Simulation summary

According to PBEsol on r²SCAN+rVV10 geometries, a shorted capacitor of polar (Pca21) HfO2 (001) between W(110) electrodes (8 cation planes thick, bcc W strained to fit the film, abrupt single-domain model, polarization counted from cubic fluorite, with 1/2 O added and 1/2 H added for each outermost cation at its top interface, polarized away from the top interface) (remark: not checked against measurements) has an E_z in the film (+z along the out-of-plane polarization) of 1.8 MV/cm. At the LDA on r²SCAN+rVV10 geometries level, the short-circuited NiSi2(111)/wz-Al0.86B0.14N(0001)/NiSi2(111) heterostructure with each electrode terminated by its Si plane (8 cation planes, ordered alloy with zigzag minority-cation chains, fluorite NiSi2 in-plane strained to the film, abrupt interfaces and one domain) (remark: not checked against measurements; the electrode is strained by up to 5.8%; an electrode reconstructed) shows an E_z in the film (+z along the out-of-plane polarization) of 3.5 MV/cm. According to RPBE on r²SCAN+rVV10 geometries, a shorted capacitor of polar (Pca21) Hf0.5Zr0.5O2 (111) between Ir(111) electrodes (6 cation planes thick, ordered alloy, fcc Ir strained to fit the film, abrupt single-domain model, polarization counted from cubic fluorite, with 1/2 F added for each outermost cation at its top interface, polarized toward the top interface) (remark: not checked against measurements) has an E_z in the film (+z along the out-of-plane polarization) of 1.8 MV/cm. At the PBEsol on r²SCAN+rVV10 geometries level, (001)-oriented polar orthorhombic Hf0.5Zr0.5O2 (space group Pca2_1) between short-circuited (110)-oriented molybdenum electrodes (8-cation-plane ordered film, bcc Mo strained to the film lattice, abrupt single-domain model, cubic fluorite as the zero of polarization, at the top interface every outermost cation replaced by Ta and 1/2 O added for each, P directed away from the top interface) (remark: not checked against measurements) shows an E_z in the film (+z along the out-of-plane polarization) of -3.4 MV/cm. At the PBEsol on r²SCAN+rVV10 geometries level, (001)-oriented polar orthorhombic Hf0.5Zr0.5O2 (space group Pca2_1) between short-circuited (110)-oriented tungsten electrodes (8 cation planes thick, ordered alloy, bcc W strained to fit the film, single domain, polarization counted from cubic fluorite, with Sn in place of all the outermost cations at its top interface, polarized toward the top interface) (remark: not checked against measurements; an interface reacted) shows an E_z in the film (+z along the out-of-plane polarization) of 3.6 MV/cm.